Q: What does r2SCAN+D3(BJ) give for a neutral vacancy on the vanadium sublattice in TiVInC in #164 (32 atoms per supercell)?
A: The D(E) averaged from about 0.4 eV below to about 0.4 eV above E_F is 0.420 states/eV per atom, the spin polarisation of the electronic states near the Fermi level is 3.16 %, the total spin magnetic moment of the cell is 1.694 μB and the largest atomic spin magnetic moment is 0.650 μB.

Q: What does r2SCAN meta-GGA give for ScPd5Si in #123?
A: The lattice constant a is 3.949 angstrom and the lattice constant c is 6.939 angstrom.

Task: estimate the SCAN+rVV10 result for TiCoSi4 in #166 (remark: doubtful: it includes the strain energy of another functional's geometry).
Answer: E_form -0.39 eV atom⁻¹

Q: What does HSE06+D3 give for a two-dimensional (2D) nanosheet of Sb2SeTe2 in #2 (thickness of 2 layers)?
A: The EA is 4.37 eV.

Q: What does DFT (PBEsol) give for gold substituting for magnesium in double perovskite MgLa2GeO6 (substituted fraction x = 1/7)?
A: The total spin magnetic moment of the cell is 1 μB and the largest atomic spin magnetic moment is 0.443 μB.

Q: What does DFT (PBEsol) give for Mg2CdZnO4 in I-42m?
A: The theoretical maximum gap around the Fermi energy is 1.346 eV and the theoretical highest occupied to lowest unoccupied eigenvalue gap is 1.346 eV.

Q: What does r2SCAN+D3(BJ) give for a sheet of ZrSnTe4 in P2/m (1 layer)?
A: The energy of cleavage is 0.31 J m⁻².

Task: estimate the HISS result for ZrFe4Ge2 in #136 (remark: doubtful).
Answer: volume per atom 14.9 Å³ per atom

Q: What does r2SCAN+D3(BJ) give for chlorine substituting for selenium (site 2 of 3) in Sn2GeS3Se3 in #156 (substituted fraction x = 1/12)?
A: The lattice constant a is 3.669 angstrom, the lattice constant c is 18.28 angstrom, the average of the 3 shortest interatomic distances from the doping site is 2.701 angstrom and the per-atom volume change ΔV/V_0 is 0.329 %.

Task: estimate the optB88-vdW result for silicon substituting for carbon in eitelite Na2MgC2O6 (substituted fraction x = 1/8) (remark: doubtful: it includes the strain energy of another functional's geometry).
Answer: energy of substitution -2.16 eV

Q: What does AM05 give for the La6ZnIn5(100) surface in #65 (d_slab = 8.2 Å)?
A: The D(E) averaged from about 0.2 eV below to about 0.2 eV above E_F is 1.248 states/eV per atom.

Task: estimate the GW (G₀W₀@r2SCAN) result for sulfur substituting for oxygen (next to 1 P) in Y2VPO8 in #119 (substituted fraction x = 1/24).
Answer: theoretical maximum gap around the Fermi energy 5.179 eV and theoretical highest occupied to lowest unoccupied eigenvalue gap 5.179 eV